Simulation summary

We ran r2SCAN meta-GGA on Ta replacing Si at the Σ5 (310) symmetric tilt boundary about [001] in fluorite-structured NiSi$_2$ (one solute atom per 0.92 nm²) (remark: not checked against measurements; the solute relaxes over 1 Å off that site) and found that its segregation energy from its most stable form, off the lattice sites beside an empty Si site, in bulk NiSi2 (negative if bound) (most stable site) is -1.14 eV.